MgHg3SSe3 in P3m1 by PBEsol → bulk modulus K 52 GPa
TaVCo3Cu in R3m by r2SCAN+rVV10 (remark: doubtful: the cells may be in different spin or electronic states, so their differences needn't come from the stated change) → mean atomic volume 11.9 A^3/atom